Simulation summary

Task: estimate the r2SCAN meta-GGA result for a Ga atom (bonded to 4 O; 2.70 Å from the defect) at interstitial H (charge -1; as H on metal; nearest metals In at 1.7 Å, Zn at 2.5 Å, Ga at 2.7 Å, Ga at 2.7 Å and Ga at 3.6 Å) in amorphous InGaZnO4 (cooled at 3 K/ps) (remark: not checked against measurements; a learned potential made the glass; usually not the lowest form at this charge; includes a lasting rearrangement of the glass; without the cell's charged background, about 0.2 eV higher per unit of positive charge; with the core hole its sign may differ).
Answer: initial-state Ga 1s core-level shift (CLS) from the mean Ga binding energy in the defect-free film -0.32 eV and Ga 1s binding energy shift in the initial-state approximation, relative to the same atom without the defect -0.07 eV

Q: What does DFT (PBEsol) give for w-AlN:Sc with Sc at 33.3% of cation sites, filling adjacent (0001) cation layers successively (no applied stress or strain, modeled with an Al₃₂Sc₁₆N₄₈ cell)?
A: The longitudinal wave velocity along the c axis at constant electric displacement is 9.03 km s⁻¹.

Task: estimate the HSE06 hybrid DFT result for silicon replacing nitrogen in monoclinic ordered Ga₀.₁₂₅Al₀.₈₇₅N (Cm, no. 8) (ordered alloy, lattice site 2a, coordination shell Al ×3, Ga ×1 at avg. 1.91 Å) (remark: the host's gap may be too narrow; not checked against measurements).
Answer: (2+/+) thermodynamic transition level above the valence band edge 1.41 eV, (2+/+) thermodynamic transition level below the conduction band edge 3.82 eV, (+/0) thermodynamic transition level above the valence band edge 1.95 eV, (+/0) thermodynamic transition level below the conduction band edge 3.28 eV, (0/-) thermodynamic transition level above the valence band edge 2.75 eV and (0/-) thermodynamic transition level below the conduction band edge 2.48 eV

Q: What does PBEsol + Boltzmann transport with a constant mean free path give for ZrNiBi (F-43m) (r2SCAN structure) (remark: the same calculation in r2SCAN missed its lab check)?
A: The ordinary Hall coefficient for ω_cτ ≪ 1 at 295 K (R_H < 0 for electrons) is -1.82 ×10⁻¹⁰ m³/C.

Q: What does r2SCAN meta-GGA give for Si substituting for Ni at the coincidence interface of NiAl(110) with bcc Ta(110) (solute coverage 1 atom per 0.70 nm², 2:3 coincidence cell, 0° rotation, Ta strained 0.1% and 0.1%) (remark: not checked against measurements; an idealized interface, with no sites tried inside the Ta; a lower, rearranged form isn't counted; the conductor would break within itself first)?
A: The free-surface segregation energy from a substitutional site in bulk NiAl (negative if bound) (solute on the Ta fracture surface) is -1.76 eV.

Task: estimate the PBEsol on HSE06 geometries result for a native oxygen interstitial in wurtzite zinc monoxide (P6₃mc, no. 186) (charge +1, spin 1/2, about C1 symmetry, nucleus: Zn with 4 O at 1.91 to 2.07 Å, 2.07 Å from the atom with the most spin).
Answer: quadrupole coupling constant of ⁶⁷Zn 38.4 MHz and spin-up minus spin-down electron count in the atom's Voronoi cell 0.017 electrons

Q: What does rev-vdW-DF2 give for *Al(CH₃)I₂ → *AlI₂ + *CH₃ on the Al-terminated (110) facet of Al₃Ta (remark: the saddle has no imaginary mode on a rigid slab)?
A: The Al-C bond length in the transition state (breaking bond) is 3.63 Å, the q_Bader(ads) at the TS is -1.29 e and the zero-point energy correction to the forward activation energy is -0.04 eV.

Task: estimate the r2SCAN+rVV10 result for polar orthorhombic (Pca21) ZrO₂ with V on 12.5% of the cation sites and N on 6.25% of the anion sites (zero external stress, random alloy modelled by one Zr₂₈V₄O₆₀N₄ SQS) (remark: the polar phase is strongly distorted; a more distorted form of the stress-free polar phase is lower).
Answer: average QTAIM atomic charge of V 2.20 e, average QTAIM atomic charge of Zr 2.68 e, average QTAIM atomic charge of O -1.32 e and average QTAIM atomic charge of N -1.23 e